DFT results

Calculations on a surface Al atom (bonded to 6 Ni and 4 Al, and to Zn of the adsorbate; level with the adsorbate-free surface's top heavy atom) beside reacted ZnMe2 (split into CH3Zn (on Al and Ni) and CH3 (on Al and Ni)) on bare NiAl(110) (coverage 1.08 per nm²) with r²SCAN+rVV10 (remark: other products may be lower) yield a d_min(Al–Ni) of 2.45 angstrom, a distance from Al to its farthest bonded Ni neighbor of 2.53 angstrom, a min. Al-Al bond distance of 2.84 angstrom, an upper end of the Al–Al bond-length range of 2.93 angstrom and an Al(surface)-Zn(adsorbate) bond distance of 2.74 angstrom.